Calculated properties

SCAN+rVV10 gives V(P)⁰ (site 2 of 4) in Al₆P₄AsSb [Pm] (48-atom supercell, referenced to the pure elements) (remark: doubtful: it includes the strain energy of another functional's geometry) a formation enthalpy of 4.6 eV.
r2SCAN predicts that La(Ag)⁰ in La₂AgSi [P2₁/m] (32-atom supercell, referenced to the pure elements) has a formation enthalpy of 0.6 eV.
r²SCAN+SOC predicts that In(Ag)⁰ (10-fold site) in Au₃Ag₂In₄ [P3m1] (36-atom supercell, referenced to the pure elements) (remark: doubtful: it includes the strain energy of another functional's geometry) has a formation enthalpy of -0.7 eV.
PBEsol gives a neutral Sc vacancy in ScHfPt4In2 [P-6m2] (32-atom cell, from the pure elements) a formation enthalpy of 4.4 eV.
r²SCAN+D4 gives V(Li)⁰ (site 1 of 2) in Li₂TlAlSe₄ [I4̄] (32-atom supercell, referenced to the pure elements) a formation enthalpy of 3.7 eV.
SevenNet-0 (machine-learned potential) predicts that V(Ga)⁰ (site 2 of 2) in CdGa₂Se₂Te₂ [P1] (35-atom supercell, referenced to the pure elements) has a formation enthalpy of 2.2 eV.
OFR2 gives S(Ru)⁰ in RuCu₃S₄ [I4̄2m] (32-atom supercell, referenced to the pure elements) (remark: doubtful: it includes the strain energy of another functional's geometry) a formation enthalpy of 2.0 eV.
PBEsol predicts that V(Ti)⁰ in Al₄Ti₂C₅ [R3̄m] (33-atom supercell, referenced to the pure elements) has a formation enthalpy of 8.0 eV.
HSE06 gives V(O)⁰ in AcScTeO₆ [P312] (27-atom supercell, referenced to the pure elements) (remark: doubtful: it includes the strain energy of another functional's geometry) a formation enthalpy of 3.4 eV.
LDA gives Ga(Ir)⁰ (4-fold site) in Ca₂Ir₃ZnGa₄ [P4̄m2] (30-atom supercell, referenced to the pure elements) (remark: doubtful: it includes the strain energy of another functional's geometry) a formation enthalpy of 0.0 eV.
optB86b-vdW predicts that Al(As)⁰ (site 2 of 3) in Ga₅AlAs₃Sb₃ [Pm] (24-atom supercell, referenced to the pure elements) (remark: doubtful: it includes the strain energy of another functional's geometry) has a formation enthalpy of 1.6 eV.
r2SCAN gives Cu(S)⁰ in Cu₃VS₂Te₂ [Cmm2] (32-atom supercell, referenced to the pure elements) a formation enthalpy of 4.2 eV.